First-principles data

Crystal & Space group & Case & Functional & Remark & E_form (EF at midgap) [eV] \\
\hline
KLi4NbO5 & P-1, #2 & W atom occupying a Nb lattice site (W(Nb)), in the growth that favours it most & r2SCAN with HSE06 band edges & - & -0.52 \\
Ca2TiO4 & Pnma, #62 & vanadium atom occupying a Ti lattice site, in the growth that favours it most & r2SCAN with HSE06 band edges & - & -0.87 \\
double perovskite Ba2ScSbO6 & - & Ba antisite on the Sc site (Ba(Sc)), in the growth that favours it most & r2SCAN with HSE06 band edges & further charges may be stable & 1.53 \\
Ba2ZrTiO6 & Fm-3m, #225 & Al atom occupying a Zr lattice site (Al(Zr)), in the growth that favours it most & r2SCAN with HSE06 band edges & - & 0.79 \\
Ti3Sn7O20 & Cmmm, #65 & Cr atom occupying a Sn lattice site (Cr(Sn)), site 4l at 0 0.5 0.1, in the growth that favours it most & r2SCAN with HSE06 band edges & - & 0.57 \\
CaBi6V4O20 & P-1, #2 & Pm atom occupying a Ca lattice site (Pm(Ca)), in the growth that favours it most & r2SCAN with HSE06 band edges & further charges may be stable & -0.48 \\
SrTiN2 & P4/nmm, #129 & native Ti interstitial (Ti(i)), in the growth that favours it most & r2SCAN with HSE06 band edges & further charges may be stable & 0.53 \\
cubic scandium fluoride & - & Mg atom occupying a Sc lattice site (Mg(Sc)), in the growth that favours it most & r2SCAN with HSE06 band edges & further charges may be stable & -0.53 \\
Y4Ti3GeO14 & R-3m, #166 & Al atom occupying a Ge lattice site (Al(Ge)), in the growth that favours it most & r2SCAN with HSE06 band edges & - & 0.30 \\
monoclinic zirconium dioxide & - & Cd atom occupying a Zr lattice site (Cd(Zr)), in the growth that favours it most & r2SCAN with HSE06 band edges & further charges may be stable & 0.68 \\
Rb2Cd(SeO3)2 & R-3m, #166 & Pm atom occupying a Cd lattice site (Pm(Cd)), in the growth that favours it most & r2SCAN with HSE06 band edges & - & 0.72 \\
Rb2ThF6 & P-62m, #189 & native Rb interstitial (Rb(i)), in the growth that favours it most & r2SCAN with HSE06 band edges & further charges may be stable & -0.99 \\
Ba3ZnPtO6 & R-3c & interstitial O, in the growth that favours it most & r2SCAN with HSE06 band edges & - & 1.31 \\
beta-niobium oxynitride & - & N antisite on the O site (N(O)), in equilibrium with the phases into which the crystal would decompose & r2SCAN with HSE06 band edges & - & 1.85 \\
topaz-type Al2GeO4F2 & - & Cr atom occupying an Al lattice site (Cr(Al)), in the growth that favours it most & r2SCAN with HSE06 band edges & further charges may be stable & 0.10 \\
Ca2HfO4 & Pbam, #55 & Al atom occupying a Hf lattice site (Al(Hf)), in the growth that favours it most & r2SCAN with HSE06 band edges & - & 0.52 \\